crystal & system & theory & remark & core-level Hf 4f7/2 binding-energy shift (relative to Hf bonded to 4 Cl in gaseous HfCl4) [eV] & initial-state part of the Hf 4f7/2 shift (relative to Hf bonded to 4 Cl in gaseous HfCl4) [eV] & final-state (screening) part of the Hf 4f7/2 shift (relative to Hf bonded to 4 Cl in gaseous HfCl4) [eV] \\
\hline
HfO2 (amorphous, 6.7 surface F per nm²) & Hf atom (bonded to 4 Cl, and to 2 F of the surface) of intact adsorbed HfCl4, coverage 0.84 per nm² & r²SCAN ΔSCF on r²SCAN+rVV10 geometries & not checked against measurements; one small patch, and a learned potential made the glass; the surface is metastable, as it has a lower form; a bond of the surface opens; less sure for a transition metal in a compound & -1.38 & -0.41 & -0.97 \\